According to HSE06@PBE, a neutral Nb-on-Ta antisite (Nb_Ta) in monoclinic TaNbO5 [No. 6] (supercell size: 28 atoms) has a calculated widest gap near the Fermi level of 3.629 eV and a calculated gap between filled and empty levels of 3.629 eV.
At the rev-vdW-DF2 level, tetragonal Zr2N(001) surface [No. 136] (film thickness 4.9 Å) shows a density of states within about 0.2 eV of the Fermi level of 0.960 states/eV per atom.